DFT results

formula  symmetry  system  method  remark  result  observed
WTe2  P-6m2  -1% biaxial strain in the (0001) plane  HSE03  -  computed band gap 1.22 eV  WTe2 (1T', 6-layer polytype): band gap = 0.06 eV (quantum spin Hall monolayer on bilayer graphene/6H-SiC, ARPES)
Cd3Mn9CN2  P-3m1, #164  -  DFT-PBEsol  -  volume 11.4 Å³/atom  -
HgCd5STe5  Pmm2, #25  -  evGW0@r²SCAN  -  onset of strong absorption (10 per μm) 2.461 eV; reflectance at 589 nm 25.27 %; refractive index at 589 nm 2.973; extinction coefficient at 589 nm 0.360; refractive index at 193 nm 1.954; extinction coefficient at 193 nm 1.767  -
MnRh2Cd4  P4/mmm  on the lattice of MnRh2Ga4  DFT (r2SCAN)  -  net moment 0.00 μB/atom  -
orthorhombic perovskite barium titanate  -  -  hybrid DFT (HSE06)  -  computed band gap 3.65 eV  BaTiO3 (P4mm): band gap = 3.1 eV (bulk)
C8H18N2Te4  C2/m, #12  -  DFT (LDA)  -  mean electron mass 1.27 m_e  -
Ti2Pt3  Cmcm  +1.6% uniaxial strain along [001]  TASK  -  density of states within about 0.2 eV of the Fermi level 0.539 states/eV per atom  -
In2Zr2Se3S3  Pm  -  hybrid DFT (HSE06)  -  computed band gap 0.00 eV  -
PbGe2Br6  C2/m, #12  -  HSE06+BSE  doubtful: the cells may differ in a second way, such as a distortion that only some of them made, so their differences needn't come from the stated change  binding energy of the lowest direct exciton 1.207 eV; energy of the lowest bright exciton 2.972 eV  -
Ir2FeCr  Pmmm, #47  biaxially strained by +2% in the (001) plane  DFT (LDA)  -  net moment 0.48 μB/atom  -
Ta3AgAu  Cm  -  DFT (r2SCAN)  -  computed band gap 0.00 eV  -
BiIn5Ag2Ni2  P3m1, #156  external pressure of 1.5 GPa  DFT (LDA)  -  volume 19.8 Å³/atom  -
RhPt8  I4/mmm  +1.5% uniaxial strain along [001]  HSEsol  -  density of states within about 0.2 eV of the Fermi level 1.450 states/eV per atom  -
ZrHgF6  P-31c, #163  -  SG4  doubtful: it relaxed to a cell whose proportions differ from the given one's by over 8%  energy of formation -2.78 eV/atom  -
Co3Ag7  C2/m, #12  -  DFT-PBEsol  -  computed band gap 0.00 eV  -
LuKTe2  P63/mmc, #194  -  CAM-B3LYP+SOC  -  lowest optical phonon at the zone centre (negative if imaginary) 23.50 cm⁻¹  -
Sc3Ti5N8  R-3m  -2% uniaxial strain along [1-100]  DFT (r2SCAN)  -  computed band gap 0.00 eV  -
HgKRbSb  P-3m1, #164  -  DFT (r2SCAN)  -  volume 38.7 Å³/atom  -
Hf4ZrS10  C2/m  +4.5% shear strain between [010] and [001]  DFT (LDA)  -  hole mass (harmonic mean over directions) 0.742 m_e  -
WTa3  Immm, #71  [100], [010] shear strain component = +3.6%  HSE12s+SOC  -  density of states within about 0.2 eV of the Fermi level 0.794 states/eV per atom; mean Fermi velocity 5.152 10⁵ m/s; energy relative to the unstrained cell 4.869 meV/atom; shear stress 2.502 GPa  -
Pd3CoFe2  P2/m, #10  -  DFT (r2SCAN)  -  net moment 1.59 μB/atom  -
Al3Co2  P-3m1, #164  -  rMS-RPBEl  -  density of states within about 0.2 eV of the Fermi level 0.785 states/eV per atom  -
In2AuAgTe4  I-42m, #121  -  PET-OMat-S+D3(BJ) (machine-learned potential)  -  volume 33.2 Å³/atom  -
C6N4 (tetracyanoethylene)  P21/c, #14  -  r²SCAN+D3(BJ)  -  volume 15.1 Å³/atom  -